Computed values

clean (0001) surface of cobalt, MoO2Cl2 adsorbed on a full inhibitor layer of aniline (bound by aniline → C6H6N* + ½ H2; 2.0 per nm²), slab cell with a surface area of 1.47 nm² by r2SCAN+rVV10 (remark: not checked against measurements; the inhibitors move aside, over an unknown barrier) -> molecular adsorption energy (negative if bound) -1.93 eV
a-TiO₂ (4.1 OH/nm²), RuO4 adsorbed, slab cell with a surface area of 1.46 nm² by HSE06-D3(BJ)//r2SCAN+rVV10 (remark: not checked against measurements; one patch of a glass that a learned potential made) -> molecular adsorption energy (negative if bound) -0.60 eV
amorphous Ta2O5 with 4.7 OH per nm², bis(dimethylamino)dimethylsilane adsorbed, 1.27 nm² cell by r2SCAN+rVV10 (remark: not checked against measurements; one patch of a glass that a learned potential made; the slab has a lower form) -> molecular adsorption energy (negative if bound) -1.42 eV
a-HfO₂ (6.7 OH/nm²), tricarbonyl(1,3-cyclohexadiene)ruthenium adsorbed, slab cell with a surface area of 1.19 nm² by optB88-vdW//r2SCAN+rVV10 (remark: not checked against measurements; one patch of a glass that a learned potential made) -> molecular adsorption energy (negative if bound) -1.14 eV